Computed values

Mg2OsRuO8 (P2) was studied in PBEsol, where its electronic density of states near the Fermi level (within about 0.4 eV) equals 0.496 states/eV per atom, its near-E_F spin polarization equals -0.36 %, its maximum local spin moment equals 0.777 Bohr magnetons and its ΔE_mix vs. P2/c MgRuO4 and P2/c MgOsO4 equals -19.06 meV atom⁻¹. A neutral Fe vacancy (site 2 of 2) in KFeSSe (P2) (48-atom cell, from the pure elements) was studied in SCAN+rVV10 (remark: doubtful: it includes the strain energy of another functional's geometry), where its energy of formation equals 3.08 eV. half-Heusler TiRhSb(110) (F-43m) (8.6 Å slab) was studied in r2SCAN+D3(BJ)-ATM, where its surface formation energy equals 1.89 J m-2. Within PET-OMat-S (machine-learned potential), a neutral vacant Hf site (Va_Hf) in HfZr2MoN4 (P3m1) (32-atom supercell, elemental reference states) is found to have an energy of formation of 2.12 eV. Within r²SCAN, σ-Ni2P2O7(010) (9.8 Å slab) (remark: not the ground state) is found to have a surface formation energy of 0.74 J m-2. The neutral Rh self-interstitial (Rh_i) in BaRhBiO6 (P312) (calculated in a cell of 27 atoms) was studied in PBEsol+DMFT, where its largest long-lived d-shell local moment in the paramagnetic state equals 0.644 Bohr magnetons and its instantaneous d-shell moment (maximum over sites) equals 1.396 Bohr magnetons. Experimentally, bulk Pd0.5Co0.5 (alloy) has a band gap of 0 eV (metallic, no gap). Within HSE12s, CoPd(10-11) (R-3m) (9.1 Å slab) is found to have a computed band-gap energy of 0.00 eV. A Mo atom occupying a vanadium lattice site (Mo_V) in Hf2Nb2VC5 (R3m) (sublattice concentration 1/4) was studied in r2SCAN+SOC (remark: doubtful: it includes the strain energy of another functional's geometry), where its substitution energy equals 0.74 eV. Within r²SCAN, In2SbBi (I-42d) is found to have a lattice parameter a of 6.658 Å, a cell length c of 13.30 Å, a density of 6.310 g cm⁻³, a nearest-neighbor distance averaged over all atoms of 2.866 Å and an average bond length from In to its 4 closest atoms of 2.883 Å. Within vdW-DF3-opt1, Sc2O(11-20) (P-3m1) (4.8 Å slab) is found to have a computed band-gap energy of 0.00 eV. BaNiAuP (P4/nmm) was studied in r²SCAN, where its lattice parameter a equals 3.914 Å, its cell length c equals 11.33 Å, its density equals 8.116 g cm⁻³, its nearest-neighbor distance averaged over all atoms equals 2.635 Å and its separation of the closest pair of atoms equals 2.254 Å. Rh7Co2 (P-31m) was studied in r²SCAN (remark: not the ground state), where its electronic density of states near the Fermi level (within about 0.4 eV) equals 1.235 states/eV per atom, its near-E_F spin polarization equals -9.54 % and its maximum local spin moment equals 2.255 Bohr magnetons. A Ga atom occupying an Au lattice site (Ga_Au) in PdAuO2 (P63/mmc) (sublattice concentration 1/8) was studied in r²SCAN, where its lattice parameter a equals 3.249 Å, its cell length c equals 11.90 Å, its avg. dopant–NN distance (2 neighbors) equals 1.800 Å and its atomic volume change ΔΩ/Ω_0 equals 0.399 %. ordered Ba0.5Sr0.5Te(110) (P4/mmm) (17.0 Å slab) was studied in HSE06, where its computed lowest direct bandgap equals 2.435 eV. Within r²SCAN, a neutral vacant Ta site (Va_Ta) (site 5 of 7) in Ta13Mo3 (Amm2) (calculated in a cell of 32 atoms) is found to have a largest displacement of a host atom of 0.140 Å. La4AuAg2Ga(10-10) (R-3m) (7.6 Å slab) was studied in PBEsol, where its surface formation energy equals 1.00 J m-2.